formula, symmetry, functional, rigidity modulus [GPa], Young's modulus [GPa]
HgMg2Se3, Cc, r²SCAN, 16, 44
cubic Laves phase Be2Ta, -, r2SCAN+rVV10, 136, 323
Er2CuGe4O12, P-1, r²SCAN, 46, 120
Sb2Se, P-3m1, r2SCAN+D4, 21, 52
MgMn2P2O8, P-1, r2SCAN+U, 38, 100
VZrO4, P2/c, r2SCAN+U, 100, 262
Al4GeS7, Pmn21, r²SCAN, 14, 36
SrBiO3, P21/c, r²SCAN, 56, 145